First-principles data

trigonal CdZn₂BiSb (P3̄m1), -1.5% (0001) biaxial strain; DFT-HSE06; computed bandgap 0.00 eV
monoclinic CCl₃F₃Si (C2/m); DFT (LDA) (remark: doubtful: it includes the strain energy of another functional's geometry); formation enthalpy -1.57 eV atom⁻¹
monoclinic CdSbP (C2); PET-OMat-S (machine-learned potential); volume 27.6 Å^3/atom
CuAu-type NbIr, -2% axial strain in the [001] direction; MN12-L; computed bandgap 0.00 eV [experiment: unstrained NbIr (phase not stated): band gap = 0 eV (a metal, no gap)]
SnPt4S10 (C2/m), at 3 GPa; rev-vdW-DF2 (remark: doubtful: the gap is so narrow that the bands may be crossed or inverted); computed bandgap 0.11 eV
trigonal TiCo₂NiSi₅ (P3m1); DFT-PBEsol; average DOS within approximately ±0.2 eV of the Fermi level 0.429 states/eV per atom
rhombohedral Au₃CuSn₃ (R3̄); PET-OMat-S (machine-learned potential); volume 23.0 Å^3/atom
cubic FeIrPtGa (F4̄3m), at the lattice parameters of FeIrNiGa; optB88-vdW; net magnetic moment μ 0.82 Bohr magnetons per atom
rhombohedral CoPdSn₆ (R3̄); DFT-PBEsol; formation enthalpy -0.11 eV atom⁻¹
Ta5Cr3 (P4/mmm); DFT-HSE06; formation enthalpy 0.30 eV atom⁻¹
orthorhombic Sr₄AuZn₃ (Pmm2), -3% biaxial (001) strain at constant perpendicular cell length; HISS+SOC; computed bandgap 0.00 eV
V7Cr6 (R-3m), +4.5% biaxial strain in the (0001) plane; DFT-r2SCAN (remark: doubtful); strain energy 46.02 meV per atom
K2CaTiSe4 (P1); PET-OMat-S (machine-learned potential); polycrystalline shear wave velocity 2.197 km/s; elastic-constant Debye temperature TD 239.5 K
trigonal Li₃LuAs₂ (P3̄m1); MGGAC; computed smallest direct gap 1.994 eV
orthorhombic Fe₂Ni (Immm), -1% (010) biaxial strain; DFT-r2SCAN (remark: doubtful: it relaxed to a cell whose proportions differ from the given one's by over 8%); net magnetic moment μ 2.15 Bohr magnetons per atom
orthorhombic Y₂FeNiGe₄ (Amm2); DFT (LDA) (remark: doubtful: it includes the strain energy of another functional's geometry); formation enthalpy -0.72 eV atom⁻¹